compound	case	method	remark	quadrupole coupling C_Q of ¹⁷O [MHz]	field-gradient asymmetry η
amorphous phase of InGaZnO4 (270 K/ps quench)	O atom (bonded to 3 In and 1 Zn at 2.03 to 2.19 Å), pristine, quenched model 7	DFT (r2SCAN)	such values missed their lab check; a learned potential made the glass	-1.71	0.23